Calculated properties

| crystal | symmetry | system | method | computed band gap [eV] | experimental value |
|---|---|---|---|---|---|
| digallium trisulfide (Ga2S3) | Imm2 | - | TASK | 2.87 | Ga2S3 (α, monoclinic, Cc): optical gap = 3.44 eV |
| Sc3IrGa5 | P-62m | - | HSE06 hybrid DFT | 0.00 | - |
| Ca3ZnAl3Ga2 | P-62m | - | HSEsol | 0.00 | - |
| SrSe3 | Pc | - | HSE06 hybrid DFT | 1.39 | - |
| SrCuSi | P-6m2 | - | HSE06 hybrid DFT | 0.00 | - |
| Ba2CuO2F2 | I4/mmm | +3.6% shear strain between [110] and [001] | HSE06 hybrid DFT | 0.00 | - |
| LaGaAl | C2/m | - | HSE06 hybrid DFT | 0.00 | - |
| L21 TiRu2Ge | - | +1.8% shear strain between [110] and [001] | OFR2 | 0.00 | - |
| HfCdZn4 | P4/mmm | - | HSE12 | 0.00 | - |
| AgGa2PTe2 | I-4m2 | - | PBE0+SOC | 1.40 | - |
| ruthenium monoboride (RuB) | P-6m2 | +2% biaxial strain in the (10-10) plane | optB88-vdW | 0.00 | - |
| In3Bi3S2Se2Te5 | Cm | - | HISS | 0.70 | - |